## non-crystalline In–Ga–Zn oxide with [In]:[Ga]:[Zn] = 10:1:1, O atom (of a hydroxyl; neighbours Zn at 1.93 Å (which has 5 O), In at 2.08 Å (6 O); H at 0.996 Å; 1.0 Å from the defect) at interstitial H (charge +1; as a hydroxyl; nearest metals In at 2.6 Å, In at 2.6 Å, Zn at 2.7 Å, In at 2.8 Å and In at 3.3 Å)
LAK ΔSCF on r2SCAN geometries results
remark: a learned potential made the glass; without the cell's charged background, about 0.2 eV higher per unit of positive charge
O 1s core-level binding energy shift relative to the O average in the defect-free film: 1.01 eV

## isolated Mn adatom on Ir(110)
transition-state theory on RPBE with PBEsol's prefactor results
remark: the same calculation in r2SCAN+rVV10 missed its lab check on barriers
surface-diffusion hop rate per path, second-lowest-barrier direction, 25 °C: 2.9e-07 s⁻¹
surface-diffusion hop rate per path, second-lowest-barrier direction, 100 °C: 0.0020 s⁻¹
surface-diffusion hop rate per path, second-lowest-barrier direction, 250 °C: 46 s⁻¹
surface-diffusion hop rate per path, second-lowest-barrier direction, 400 °C: 12000 s⁻¹